* tetragonal P42/nmc Hf0.5Zr0.5O2 with Ba substituting 3.12% of the cation sites and charge-compensating vacancies on 1.56% of the O sites, lattice-matched to the polar phase's (001) plane under -1% biaxial strain, own minimum-energy orientation, cation disorder from a single Zr16Hf15BaO63 SQS: r2SCAN+rVV10 (remark: the tetragonal cell is distorted, and is tetragonal only on average) mean Bader net atomic charge on barium 1.55 e, mean Bader net atomic charge on hafnium 2.72 e, mean Bader net atomic charge on zirconium 2.69 e, mean Bader net atomic charge on oxygen -1.36 e
* nonpolar orthorhombic Pbcn polymorph of HfO2 at an Ba cation fraction of 3.12% and a compensating O-vacancy site fraction of 1.56%, lattice-matched to the polar phase's (001) plane under -3% biaxial strain, own minimum-energy orientation, cation disorder from a single Hf31BaO63 SQS: r2SCAN+rVV10 mean Bader net atomic charge on barium 1.54 e, mean Bader net atomic charge on hafnium 2.72 e, mean Bader net atomic charge on oxygen -1.36 e
* monoclinic ZrO2, space group P21/c, doped with barium (3.12% of cation sites) and containing 1.56% compensating oxygen vacancies, lattice-matched to the polar phase's (111) plane under +1% biaxial strain, own minimum-energy orientation, cation disorder from a single Zr31BaO63 SQS: r2SCAN+rVV10 mean Bader net atomic charge on barium 1.52 e, mean Bader net atomic charge on zirconium 2.67 e, mean Bader net atomic charge on oxygen -1.34 e